Simulation summary

Q: What does AM05 give for Ta4W2Mo3 (P-3m1)?
A: The density of states N(E) averaged over approximately EF ± 0.4 eV is 0.637 states/eV per atom.